Crystal; Symmetry; System; Theory; Remark; Result
ordered WS₀.₅Se₁.₅; P2/m, no. 10; (001) plane strained biaxially by -1%; PBE+D3(BJ); -; cell volume per atom 19.0 Å3/atom
IrPtSi₂; Pmn2₁, no. 31; -; r2SCAN; -; cell volume per atom 14.6 Å3/atom
Pt₃NiSi₄; Cmc2₁, no. 36; -; PBE; -; average DOS within approximately ±0.4 eV of the Fermi level 0.259 states/eV per atom
yttrium(III) selenide (Y₂Se₃); -; freestanding sheet; PBE; -; "average nearest-neighbor distance 2.815 Å; thickness d from the bottommost to the topmost atom 6.481 Å; lattice parameter along the a axis 4.151 Å; mean Y-site bond distance (CN = 6) 2.901 Å"
HfNbCN; C2, no. 5; -; SevenNet-l3i5 (machine-learned potential); -; "G_H 132.3 GPa; VRH Young's modulus 338.0 GPa; highest Γ-point phonon frequency of the simulation cell 672.2 cm⁻¹; energy difference ΔE with respect to the R3m ordered configuration 3.570 meV per atom; polycrystalline Poisson's ratio ν (Hill average) 0.277; polycrystalline P-wave velocity 6.376 km/s"
hexagonal lanthanum bromide; P6₃/m, no. 176; (0001) plane strained biaxially by -2.4%; PBEsol; without LO-TO splitting; ω_max(Γ) 162 cm⁻¹
antimony telluride (Sb₂Te₃); R-3m, no. 166; at 1.5 GPa; CHGNet 0.3.0+D3(BJ) (machine-learned potential); -; lowest ω_opt(Γ) (< 0 if imaginary) 16.60 cm⁻¹
cubic perovskite cesium cadmium fluoride; Pm-3m, no. 221; +2% (001) biaxial strain, out-of-plane dimension fixed; PBEsol; -; lowest ω_opt(Γ) (< 0 if imaginary) 69.52 cm⁻¹